Computed values

With PBEsol, we obtain for the (100) face of orthorhombic HfIrGe (No. 62) (d_slab = 9.7 Å) a surface energy σ of 2.21 J m⁻². With r2SCAN, we obtain for the (010) face of monoclinic Al4PAsSb2 (No. 8) (d_slab = 6.2 Å) a surface energy σ of 0.77 J m⁻².